Simulation summary

P42/nmc tetragonal HfO<sub>2</sub> containing 3.12% calcium and 3.12% molybdenum on the metal sites (no applied stress, one SQS realization with cell contents Hf<sub>30</sub>CaMoO<sub>64</sub>) was studied in DFT (PBEsol) (remark: not checked against measurements; the tetragonal cell is distorted, and is tetragonal only on average), where its mean electronic dielectric constant equals 5.20.
Within LAK on r2SCAN geometries, titanium-doped α-Ga<sub>2</sub>O<sub>3</sub> (R-3c), 3.12% Ga-site substitution, 1.3×10²¹ cm⁻³ (periodic neutral doping, host r2SCAN lattice, site symmetry 1, without spin-orbit coupling) (remark: not checked against measurements; another form is close in energy, and other methods may prefer it) is found to have a calculated majority-channel Ti d gap-level centroid, E − E<sub>VBM</sub> of 3.87 eV, a calculated lower edge of the majority-spin in-gap Ti d band relative to the VBM of 3.86 eV, a calculated upper edge of the majority-spin Ti d in-gap level relative to the VBM of 3.87 eV, a filling of the majority-spin titanium d level in the gap of 96 % and a PDOS weight on Ti of the majority-spin Ti-d in-gap state of 88 %.
Si<sub>3</sub>Ge (P-4m2) doped with tellurium to 3.8×10²⁰ cm⁻³ (3.12% of the germanium sites) (ordered alloy, periodically repeated neutral dopants, lattice constants fixed at the undoped r2SCAN values, no SOC) was studied in DFT (r2SCAN) (remark: not checked against measurements), where its spectral weight of the unfolded band at the Fermi surface equals 67 %, its Te character of the band at the Fermi surface equals 9.0 % and its host band weight on the substitution site before doping (at the Fermi surface) equals 1.1 %.
Within ωB97M-V//ωB97X-D3(BJ), the gas-phase dissociation PdCl2(cod)⁺ → PdCl2 + cod⁺ (cod: 1,5-cyclooctadiene) (remark: not checked against measurements) is found to have a dissociation energy D_0 of 2.60 eV.
Within transition-state theory on HSE06-D3(BJ)//r2SCAN+rVV10, the reaction N-Ta(NH2)2(NMe2)2* + NH3 → N-Ta(NH2)3(NMe2)* + HNMe2 (co-reactant's ligand exchange; following N-H* + Ta(NMe2)5 → N-Ta(NMe2)4* + HNMe2 and then N-Ta(NMe2)4* + NH3 → N-Ta(NH2)(NMe2)3* + HNMe2 and then N-Ta(NH2)(NMe2)3* + NH3 → N-Ta(NH2)2(NMe2)2* + HNMe2; the grafted Ta is bonded to one NH of the surface) on β-Si<sub>3</sub>N<sub>4</sub>(0001) terminated with 6.0 NH<sub>2</sub> and 6.0 NH groups per nm² (in-plane supercell area of 1.50 nm²) (remark: r2SCAN+rVV10 missed its lab check on barriers) is found to have a log10(k<sub>f</sub>/s⁻¹) at 300 °C starting from the adsorbed pre-reaction complex of 4.4 and a log10(k<sub>f</sub>/s⁻¹) at 400 °C starting from the adsorbed pre-reaction complex of 5.5.
a single Pt adatom on W(211) was studied in r2SCAN+rVV10 (remark: this method missed its lab check on metal adatoms; the program warned about an electronic state; the slab's magnetism may be an artefact), where its adatom binding energy relative to the free atom (negative = bound) equals -7.125 eV.
An F atom (bonded to Cl, and to Ti of the surface) of intact adsorbed ClF3 on hydroxylated anatase TiO<sub>2</sub>(001) slab with 4.7 terminally bound OH per nm² of surface (θ = 0.78 nm⁻²) was studied in HSE06 ΔSCF on r2SCAN+rVV10 geometries (remark: not checked against measurements; the real surface's full reconstruction is left out; partly dissociated, with a bond stretched by over 18%; less sure, as electrons probably drifted into a level that the hole pulls down), where its F 1s CLS relative to gas-phase ClF<sub>3</sub> (F bonded to Cl, averaged over 3 atoms) equals -1.23 eV.
atomic Rh adsorbed on Si-terminated MnP-type RhSi(011) (axes b < a < c) precovered with 7.6 Cl per nm² (1.58 nm² cell) was studied in RPBE//rev-vdW-DF2 (remark: the same calculation in rev-vdW-DF2 missed its lab check on clean surfaces; the surface itself rearranges), where its formation energy against Rh(s) equals 0.08 eV and its adsorption energy difference from the bare surface (positive if weaker) equals -0.45 eV.
Within RPBE, S diffusion along the Σ17 (410)[001] symmetric tilt grain boundary in fcc Cu (remark: the same calculation in r2SCAN missed its lab check) is found to have an energy of substitutional S above the most favourable S configuration there of 0.00 eV, a relative energy of the substitutional S–vacancy pair on Cu sites, referenced to the most stable S state there of 0.02 eV and a ΔE<sub>int</sub> for S (interstitial or interstitialcy, relative to the most stable S state there) of 0.17 eV.
Within DD-PBE0 on HSE06 geometries, the B<sub>Al</sub>-V<sub>N</sub> complex in aluminum nitride (AlN) (q = 0, S = 1/2, approximate Cs symmetry) is found to have a total spin-up minus spin-down population of the Al atoms of 0.27 electrons, a total spin-up minus spin-down population of the B atoms of 0.52 electrons and a total spin-up minus spin-down population of the N atoms of 0.21 electrons.
The reaction S-S + H2O → S-OH + H-S of one molecule with one S-S bond in a-GeS<sub>2</sub> (at one 2.05 Å bond picked as typical, with the attacked S bonded to 1 S and 1 Ge, and the leaving S to 1 S and 1 Ge at an angle of 101° to the bond, in the product) was studied in r2SCAN+rVV10 (remark: a learned potential made the glass), where its net atomic charge on the attacked S (Bader) equals 0.23 e, its leaving S Bader charge equals -0.32 e, its Bader charge on the O atom of the molecule equals -1.15 e and its AIM charge on the hydrogen atom being transferred equals 0.03 e.
Within r2SCAN+rVV10, the reaction B-O + CH3OH → B-OCH3 + H-O of one molecule with one B-O bond in borophosphosilicate glass with three B and two P to 14 Si (modelled as Si28B6P4O75) (at one 1.37 Å bond picked for a low transition state, with the attacked B bonded to 3 O, and the leaving O to 1 B and 1 Si at an angle of 125° to the bond, with the molecule beside it, before it reacts) (remark: the glass is a bond-switching model) is found to have a net atomic charge on the attacked B (Bader) of 2.43 e, a leaving O Bader charge of -1.63 e, a Bader charge on the O atom of the molecule of -1.24 e and an AIM charge on the hydrogen atom being transferred of 0.66 e.
Within PBEsol ΔSCF on r2SCAN+rVV10 geometries, a C atom (bonded to O and 2 C; one of 2 alike) of intact adsorbed acetylacetone (enol) on bare zinc-blende ZnS(110) (coverage 0.82 per nm²) (remark: not checked against measurements; less sure, as electrons probably drifted into a level that the hole pulls down) is found to have a core-level C 1s binding-energy shift relative to C bonded to O and 2 C in gaseous Hacac, C-O 1.25 Å, C-C 1.43 to 1.50 Å of -0.10 eV.
Li<sub>i</sub> in magnesia (MgO) (charge state +1) was studied in PBEsol (partly with r2SCAN force constants) + T-matrix (remark: not checked against measurements; the defect's scattering is probably a little low; a charged defect's resonance can depend on the cell's size), where its first (lowest) phonon-scattering resonance frequency, from phase shifts, whether sharp or broad equals 7.0 THz.
Within DFT (r2SCAN), interstitial O in amorphous Ga-Zn-O with an Ga/Zn atomic ratio of 1/1 (charge -2, as an oxide ion, with O bonded to Ga at 1.91 Å, Zn at 1.99 Å, Zn at 2.00 Å, Zn at 2.12 Å) (remark: a learned potential made the glass) is found to have a highest harmonic vibrational frequency of the defect atoms (host fixed) of 532 cm^-1 and a net atomic charge of that O from Bader analysis of -1.29 e.
Within optB88-vdW//rev-vdW-DF2, the dissociation of adsorbed N<sub>2</sub> into 2 adsorbed N on Si-terminated NbSi<sub>2</sub>(10-12) precovered with Si at 15.6 atoms/nm² (in-plane cell area 1.53 nm²) (remark: the same calculation in rev-vdW-DF2 missed its lab check on clean surfaces' barriers; the surface itself rearranges; the layer rearranges into a lower form than its reference; an adsorbed state may be short-lived; the layer has a lower arrangement that the search missed; the barrier may be far too high, as the path may not begin at the reactant's lowest pose; the layer is metastable) is found to have a reaction barrier measured from the adsorbed reactant of 1.71 eV.
Within rev-vdW-DF2, the band of the antisymmetric deformation of CH3 bonded to Ru and Si (mixed with the antisymmetric deformation of CH3 bonded to Si; the higher in wavenumber of 2 such; 2 modes per cell) at the reacting site before the step Cl* + SiMe3* → SiMe3Cl (earlier: SiMe3Cl dissociates at its bond to Cl) on bare ruthenium (0001) substrate (in-plane cell area of 1.0 nm²) (remark: not checked against measurements) is found to have an infrared intensity per cell for polarization perpendicular to the surface of 0.1 km/mol.
Within r2SCAN with semicore states, an O atom (bonded to 4 In at 2.09 to 2.37 Å) in a-InGaZnO (In:Ga:Zn = 5:1:6) (quenched sample no. 7, free of defects) (remark: such values missed their lab check; a learned potential made the glass) is found to have a ¹⁷O quadrupolar coupling constant C_Q of 2.90 MHz.
Within HSE06 ΔSCF on r2SCAN+rVV10 geometries, an O atom (bonded to C, and to Ge of the surface) of intact adsorbed CF3COOH on clean Ge(100)-p(2×2) with buckled dimers (θ = 0.78 nm⁻²) (remark: not checked against measurements) is found to have an E<sub>B</sub>(O 1s) − E<sub>B</sub>(O 1s, O bonded to C in CF<sub>3</sub>COOH gas) of -3.89 eV.
the reaction Ir(MeCp)(chd)* + O* → Ir(cyclo[C(CH2)CHCHCHCH])(chd)* + OH* on Ir(111) (chd: 1,3-cyclohexadiene) was studied in harmonic transition-state theory on RPBE//rev-vdW-DF2 (remark: an adsorbate's ring lies on the surface, and has nearly left its metal), where its log10 of the site-normalized backward rate constant in s⁻¹ at unit coverages, 300 °C equals -7.7.
Within ωB97M-V/SMD//B3LYP-D4, the cleavage of the Ti-N bond by aqueous F⁻ in the TiF<sub>3</sub>-NHTi(OH)<sub>3</sub> cluster model of an oxidized Ti nitride surface (3 added explicit waters, c(etchant) = 1 mol/L, via initial addition of the new group to the metal) (remark: this method missed its lab check; the metal has fewer neighbors than in many solids, so may react far more easily than its film; the metal may hold too few waters; ωB97M-V's barriers on metals are below measured ones; forms with a further bridge, which can be much lower, were left out) is found to have a Gibbs energy of activation at 25 °C taken as the largest increase from the reactants or any preceding minimum of 34.4 kJ/mol and a lg(k/s⁻¹) per bond from Eyring theory at 25 °C and c(etchant) = 1 mol/L of 6.8.
H<sub>i</sub> in theta-aluminum oxide (total magnetic moment 1 μB for q = 0 and 0 μB for q = -1) was studied in hybrid DFT (HSE06) (remark: one charge is never the lowest (negative U); such values missed their lab check), where its emission bandwidth at 0 K for hole capture by a center of charge -1 equals 0.87 eV.
Within r2SCAN with a full core hole, an O atom (neighbours In at 2.05 Å (which has 5 O), In at 2.06 Å (5 O), In at 2.14 Å (5 O)) in amorphous InZnO_x (In/Zn = 5/1) (defect-free, melt-quenched sample 2, broadened by 1 eV, energy scale aligned to the experimental peak of ZnO) (remark: not checked against measurements; a learned potential made the glass) is found to have a X-ray absorption cross-section σ at O K-edge peak 1 of 4 of 0.89 Mb, a σ<sub>peak</sub> (O K-edge, 2nd of 4 peaks) of 0.69 Mb, an oxygen K-edge X-ray absorption cross section at peak 3 of 4 of 0.53 Mb and an O K-edge XAS peak cross-section (peak 4 of 4) of 0.38 Mb.
An O atom (bonded to 3 In and 1 Zn; 3.72 Å from the defect) at interstitial H (charge +1; as a hydroxyl; nearest metals Ga at 2.5 Å, In at 2.6 Å, In at 2.6 Å, In at 2.9 Å and In at 3.1 Å) in amorphous In-Ga-Zn oxide (In:Ga:Zn = 5:1:3) was studied in HSE06 on r2SCAN geometries (remark: such values missed their lab check; a learned potential made the glass), where its ¹⁷O quadrupolar coupling constant C_Q equals 1.91 MHz.
Within r2SCAN+rVV10, one NH3 molecule in a-GeO<sub>2</sub> (at rest in the lowest-energy site of one cell, centered 2.45 Å from the nearest atom of the pristine glass, shortest contact H–O 1.96 Å) (remark: a learned potential made the glass) is found to have a 7th highest harmonic vibrational wavenumber of the guest in the rigid glass of 830 cm^-1, a 8th highest harmonic vibrational wavenumber of the guest in the rigid glass of 810 cm^-1, a 9th highest harmonic vibrational wavenumber of the guest in the rigid glass of 400 cm^-1, a 10th highest harmonic vibrational wavenumber of the guest in the rigid glass of 280 cm^-1, a 11th highest harmonic vibrational wavenumber of the guest in the rigid glass of 220 cm^-1 and a 12th highest harmonic vibrational wavenumber of the guest in the rigid glass of 200 cm^-1.
An ordered monolayer of the phosphonic acid C12H24F3O3P (R-PO(OH)2 → RPO3H* + ½ H2, R = 12,12,12-trifluorododecyl) on bare (110) surface of NiAl (coverage 2.89 molecules nm⁻², 1 per surface cell) was studied in r2SCAN+rVV10 on rev-vdW-DF2 geometries (remark: not checked against measurements), where its monolayer formation energy per molecule from the uncoated substrate and the vapor (negative values favorable) equals -3.35 eV and its bare-substrate work function equals 4.88 eV.
Within optB86b-vdW on r2SCAN geometries, Mn diffusing by the vacancy mechanism in palladium silicide (Pd<sub>2</sub>Si) [P-62m] (occupying the Pd lattice site, associated with a missing Pd atom) (remark: not checked against measurements) is found to have a solute–vacancy binding enthalpy at 0 K (positive when the pair is bound) of 0.10 eV.
SiHCl2 adsorbed on Si-terminated CoSi2(111) precovered with 3.6 CO per nm² (1.12 nm² cell) was studied in r2SCAN+rVV10//rev-vdW-DF2 (remark: the same calculation in rev-vdW-DF2 missed its lab check on clean surfaces), where its E<sub>f</sub> [HCl(g)/SiH<sub>4</sub>(g)/H<sub>2</sub>(g) reference] equals -2.48 eV and its adsorption energy difference from the bare surface (positive if weaker) equals 0.33 eV.
Within hybrid DFT (HSE06), Na<sub>Zn</sub> in MgZn<sub>3</sub>Se<sub>4</sub> [P-43m] (chemically ordered alloy) (remark: a lower state may be missing; a charge may not be stable; not checked against measurements) is found to have a ZPL energy for electron capture by the 0 charge state of 2.44 eV, a reorganization energy for electron capture by the q = 0 defect of 0.35 eV, an average phonon energy for electron capture in charge state 0 of 24 meV, a lower bound on the electron–phonon coupling strength (Huang–Rhys S) for electron capture at defect charge 0 of 15.0, a classical CC-diagram barrier to nonradiative electron trapping by a defect of charge 0 of 3.06 eV and a PL band maximum ħω_max for radiative capture of a CBM electron in charge state 0 of 2.08 eV.
Within DD-RSH-CAM, C on Hf's site in HfSiO4 [I41/amd] is found to have an E<sub>ZPL</sub> (hole capture, initial charge -1) of 5.08 eV, a structural relaxation energy after a defect of charge -1 captures a hole of 2.70 eV, a mean phonon energy ħω for hole capture at q = -1 of 104 meV, a Huang–Rhys factor (lower bound) for hole capture in the -1 charge state of 26.0, a classical barrier for nonradiative hole capture in charge state -1 of 0.52 eV and a photoluminescence peak energy for radiative recombination of a valence-band hole with the defect in charge state -1 of 2.38 eV.
Within ωB97X-D3(BJ), the gas-phase abstraction TS for RhH(CO)<sub>4</sub> + Br → Rh(CO)<sub>4</sub> + HBr (reaction path with 2S+1 = 2) is found to have a distance between the Rh and H atoms of the bond being broken of 1.63 Å, a Mayer bond order of the breaking Rh–H bond of 0.58, a distance between the Br and H atoms of the bond being made of 1.91 Å and a Mayer bond order of the incipient Br···H bond of 0.29.
an As dangling bond (backed by one Al, one Ga and one In) with added NH2 near the interface of Al2O3 on As-terminated In0.5Ga0.5As(001) (0.8 Å from interface 2 on the In<sub>0.5</sub>Ga<sub>0.5</sub>As side, bottom As-terminated In<sub>0.5</sub>Ga<sub>0.5</sub>As(001) surface in contact with Al<sub>2</sub>O<sub>3</sub>) was studied in HISS (remark: one site in one model; the site was built around H, so may be tight; a lower structure may be missing; the passivant also bonds to other atoms; not checked against measurements), where its binding energy (bound if positive) w.r.t. the free NH<sub>2</sub> radical, n-type limit with E<sub>F</sub> at the CBM of In<sub>0.5</sub>Ga<sub>0.5</sub>As equals 2.59 eV.